Simulation summary

| formula | symmetry | functional | remark | result |
|---|---|---|---|---|
| PbCd₃Te₄ | Pmm2, orthorhombic | LDA | - | energy of formation -0.3 eV/atom |
| RbGaH | R-3m | MACE-MPA-0 (machine-learned potential) | doubtful: it relaxed to a cell whose proportions differ from the given one's by over 8% | volume 25 Å³/atom |
| Ga₄P₂AsSb | P3m1, trigonal | GFN1-xTB (tight binding) | without LO-TO splitting | top optical phonon 321 cm-1 |
| AgZnAsO4 | I-4 | r2SCAN | doubtful | hole mass (harmonic mean over directions) 2.178 m_e |